Formula; System; Functional; Remark; Shortest Zr-Ru bond length between adsorbate and surface [Å]
ZrCp(NMe₂)₃ on the bare (0001) face of Ru; 0.99 intact molecules per nm²; rev-vdW-DF2; partly dissociated, with a bond stretched by over 18%; 2.74